Calculated properties

1. hexagonal RhLi (space group P6̄m2), -3% biaxial strain in the (0001) plane: PBE+rVV10L min. optical phonon freq. at Γ (imag. as negative) 179.1 cm^-1
2. zinc-blende AlSb, -1.2% biaxial strain in the (001) plane: DFT (r2SCAN) min. optical phonon freq. at Γ (imag. as negative) 319.4 cm^-1
3. LaB3O6 (space group C2): DFT (PBE) min. optical phonon freq. at Γ (imag. as negative) 79.75 cm^-1
4. Zn3HgTe4 (space group P63mc): MACE-MPA-0 (machine-learned potential) min. optical phonon freq. at Γ (imag. as negative) 27.53 cm^-1
5. monoclinic Nb₃HfSi₄ (space group Pm): PET-MAD-S 1.6 (machine-learned potential) min. optical phonon freq. at Γ (imag. as negative) 134.8 cm^-1
6. Pt₂STe, two-dimensional structure: DFT (LDA) min. optical phonon freq. at Γ (imag. as negative) 105.7 cm^-1
7. 2H-CuGaO2 (space group P63/mmc), -1.5% biaxial strain in the (0001) plane: PET-OMAD-S (machine-learned potential) min. optical phonon freq. at Γ (imag. as negative) 47.70 cm^-1
8. TiMo (space group Cmmm), -2.4% uniaxial strain along [010]: DFT (PBE) min. optical phonon freq. at Γ (imag. as negative) 164.8 cm^-1
9. FeSi-type RuSi: SevenNet-0 (machine-learned potential) min. optical phonon freq. at Γ (imag. as negative) 101.2 cm^-1
10. In4AlSb5 (space group Imm2): PET-OMAD-S (machine-learned potential) min. optical phonon freq. at Γ (imag. as negative) 34.71 cm^-1
11. Mg2ZnO3 (space group Immm), +4.5% biaxial strain in the (001) plane: DFT (PBEsol) min. optical phonon freq. at Γ (imag. as negative) 150.6 cm^-1, one-third of the trace of the high-frequency dielectric tensor 3.955, orientationally averaged refractive index in the long-wavelength limit 1.989
12. monoclinic Al₂B₂N₃P (space group Cm): PET-OMat-S (machine-learned potential) min. optical phonon freq. at Γ (imag. as negative) -106.0 cm^-1
13. trigonal LuLaO₃ (space group P3m1), +1.6% uniaxial strain along [0001], other dimensions held: DFT (PBE) min. optical phonon freq. at Γ (imag. as negative) 90.76 cm^-1, one-third of the trace of the high-frequency dielectric tensor 4.475
14. rhombohedral HgMgS₂ (space group R3m): DFT (PBE) min. optical phonon freq. at Γ (imag. as negative) 47.32 cm^-1
15. rhombohedral ScBN₂ (space group R3m): PET-OMAD-S (machine-learned potential) min. optical phonon freq. at Γ (imag. as negative) -177.9 cm^-1
16. tetragonal HfO₂, +2% uniaxial strain along [001], other dimensions held: PET-OMAD-S (machine-learned potential) min. optical phonon freq. at Γ (imag. as negative) 64.61 cm^-1